{"formula": "orthorhombic SrPt3P", "sg": "No. 63", "xc": "DFT (r2SCAN)", "volume [Å³ per atom]": 18.4}
{"formula": "MnPdRuO6", "sg": "C2/c", "xc": "r2SCAN+U", "electron mass (along b) [m_e]": 1.4, "electron mass (at 14° from the normal to the ab plane) [m_e]": 2.1, "electron mass (at 14° from a) [m_e]": 2.3}